First-principles data

NaBS2 (space group No. 167) by r2SCAN → magnetization M 0.00 μ_B/atom
barium zinc oxide BaZnO2 (space group No. 152) by DD-r2SCANH with spin-orbit coupling → computed bandgap 5.00 eV
TiGeSi2O8 (space group P-4m2), (001) surface, against: Si by r2SCAN+rVV10 → ionisation energy IE at the slab's level of DFT 8.60 eV, electron affinity χ at the slab's level of theory 4.37 eV
YPd2In (space group Fm-3m) by r2SCAN → magnetization M 0.00 μ_B/atom
GaN: GaN with 1 C, 1 Mg and 1 H added, and 1 Ga and 1 N removed, in charge state −1, structure 4cb7c2 by PBEsol → net change in energy since the start -0.63 eV
MoTe2 (dopant: Nb, doping density: 10^20.52/cm³, growth: 800 °C at anion share 0.3) by r2SCAN → log₁₀(p/cm⁻³) 20.52, acceptor transition level relative to the VBM 0.0649 eV, log₁₀(solubility/cm⁻³) 21.07, chemical potential excess over saturation -0.256 eV
Na3MoO4Br (space group No. 129), element: Na, temperature: 600, vacancies: 2 by PET-MAD, by classical dynamics → log₁₀ D*(Na) (value or upper bound, 600 K, 2% Na vacancies, uMLIP MD) -6.29 cm²/s, log₁₀ Na-ion conductivity (or upper bound) at 600 K with 2% Na vacancies from MD with a universal interatomic potential -1.42 S/cm, activation energy for Na diffusion with 2% Na vacancies from MD with a universal potential 0.25 eV
ThNI (space group R-3m) by HSE06+D3 → cell volume per atom 25.0 Å³/atom